Y<sub>6</sub>UO<sub>12</sub> [R-3, no. 148] | DFT-r2SCAN | volume: 14.1 Å³/atom
In<sub>2</sub>V<sub>2</sub>O<sub>7</sub> [Fd-3m, no. 227] | r²SCAN+U+rVV10 | volume: 10.8 Å³/atom
La<sub>4</sub>BiSe<sub>3</sub> [R-3m, no. 166] | DFT-r2SCAN | volume: 30.5 Å³/atom
VMo<sub>2</sub>C<sub>2</sub> [R-3m, no. 166] | DFT-r2SCAN | volume: 11.0 Å³/atom